First-principles data

When the CH2C adsorbate on Ir(211) is calculated with rev-vdW-DF2, the d_min(C–Ir), adsorbate C to surface Ir is 1.99 Å, the d(C–C) in the adsorbate is 1.42 Å and the r(C–H) within the adsorbate is 1.09 Å.